DFT results

With WC, we obtain for InGaAl4As6 [P3m1, #156] a calculated Eg^dir of 0.478 eV. Calculations on BeZn2CdTe4 [P-42m, #111] with evGW0@r2SCAN yield a calculated Eg^dir of 2.562 eV. With HISS, we obtain for ordered CdS0.75Se0.25 [I4/mmm, #139] (+1% [100] uniaxial strain) a calculated Eg^dir of 2.147 eV, a strain energy per atom of 0.629 meV atom⁻¹ and a stress along the uniaxial loading direction (positive for tension) of 0.957 GPa. Calculations on SrO2 (strontium dioxide) [Immm, #71] (-1% [100] uniaxial strain) with HSE06 yield a calculated Eg^dir of 4.350 eV, a strain energy per atom of 0.408 meV atom⁻¹ and a stress along the uniaxial loading direction (positive for tension) of -0.836 GPa.